First-principles data

Ti_Sc (site 3 of 3) in Sc5GaN6 (space group P-3m1) (1 in 20) was studied in r2SCAN, where its lattice constant a equals 3.148 Å, its lattice constant c equals 15.29 Å, its mean distance from the doped site to its 6 nearest neighbours equals 2.162 Å and its change in volume per atom equals -0.970 %.

Al6InGeP6As2 (space group P1) (middle pair) was studied in RPBE (remark: doubtful: it includes the strain energy of another functional's geometry), where its interaction energy of the pair (negative for attraction) equals -0.010 eV.

Within PBEsol, SnBi (space group I-4m2) is found to have a density of states within about 0.2 eV of the Fermi level of 0.512 states/eV per atom and a mean Fermi velocity of 11.04 10⁵ m/s.

Al_Mg in ordered Mg0.5Zn0.5O (space group R3m) (25% Al) was studied in PBE+U, where its calculated widest gap near the Fermi level equals 1.964 eV and its calculated gap between filled and empty levels equals 0.000 eV. Measurements on Mg0.5Zn0.5O (alloy) find a band gap of 4.5 eV (film).

Ni_Co in CoPtSi4 (space group R-3m) (1 in 4) was studied in optB88-vdW (remark: doubtful: it includes the strain energy of another functional's geometry), where its substitution energy equals 0.47 eV.

Sc substituting for Hf in HfTaNbC3 (space group P-3m1) (1 in 6) was studied in WC (remark: doubtful: it includes the strain energy of another functional's geometry), where its substitution energy equals 0.61 eV.

Neutral N_i in ordered Ge2.5Si0.5N4 (space group I-4) (28-atom cell, from the pure elements) was studied in PET-OMat-S+D3(BJ) (machine-learned potential), where its formation energy equals 3.79 eV.

Within revTPSS, Cd3AlGaSnO8 (space group Cm) (remark: doubtful) is found to have a hole mass (harmonic mean over directions) of 2.437 m_e.

Within PBE, TiNbAlC (space group P-6m2) is found to have a density of states within about 0.2 eV of the Fermi level of 0.359 states/eV per atom, a shear modulus (Hill average) of 115.3 GPa, a Young's modulus (Hill average) of 279.3 GPa, an elastic constant C11 of 316.2 GPa, an elastic constant C12 of 87.94 GPa and an elastic constant C13 of 90.65 GPa.

Within PBEsol, a ZrTi2N3(110) slab (space group I4/mmm) (4.4 Å film) is found to have a surface energy of 1.52 J/m².

ordered Zr0.5Ti0.5N (space group P4/mmm) was studied in PBEsol, where its density of states within about 0.2 eV of the Fermi level equals 0.424 states/eV per atom and its mean Fermi velocity equals 7.204 10⁵ m/s.

an alpha-arsenic tritelluride(100) slab (20.9 Å film) was studied in PBEsol, where its electron affinity equals 4.37 eV.